Calculated properties

9R Na (R-3m) was studied in r2SCAN, where its CIELAB lightness equals 98, its color coordinate a* equals 0.00, its yellowness (b*) equals 1 and its C*ab equals 1. LaCuAs2 (No. 139) was studied in r2SCAN, where its CIELAB lightness equals 70, its color coordinate a* equals 2, its yellowness (b*) equals -2 and its C*ab equals 3. Within r2SCAN+rVV10, Sc4SbTe3 (No. 139) is found to have a CIELAB lightness of 58, a color coordinate a* of 1, a yellowness (b*) of -6 and a C*ab of 6. Within r2SCAN, Ca2Pd2Cu (No. 71) is found to have a CIELAB lightness of 74, a color coordinate a* of 3, a yellowness (b*) of 1 and a C*ab of 3. Within r2SCAN, MgCu2-type BaPd2 is found to have a CIELAB lightness of 77, a color coordinate a* of 0.00, a yellowness (b*) of 5 and a C*ab of 5. Within r2SCAN, AgAuP4 (No. 65) is found to have a CIELAB lightness of 71, a color coordinate a* of 2, a yellowness (b*) of 9 and a C*ab of 9. HfTa5 (No. 65) was studied in r2SCAN, where its CIELAB lightness equals 72, its color coordinate a* equals 14, its yellowness (b*) equals 7 and its C*ab equals 16. Within r2SCAN, Fe6Ge2N (No. 123) is found to have a CIELAB lightness of 79, a color coordinate a* of 2, a yellowness (b*) of 1 and a C*ab of 2. Within r2SCAN, ZrAl (No. 57) is found to have a CIELAB lightness of 78, a color coordinate a* of 0.00, a yellowness (b*) of 4 and a C*ab of 4. LaCu2SnN (No. 63) was studied in r2SCAN, where its CIELAB lightness equals 73, its color coordinate a* equals -1, its yellowness (b*) equals 2 and its C*ab equals 2. Y2CuAu3Ge4 (No. 115) was studied in r2SCAN, where its CIELAB lightness equals 79, its color coordinate a* equals -1, its yellowness (b*) equals 2 and its C*ab equals 2. Sc3ZnO (P63/m) was studied in r2SCAN, where its CIELAB lightness equals 74, its color coordinate a* equals -5, its yellowness (b*) equals 3 and its C*ab equals 6.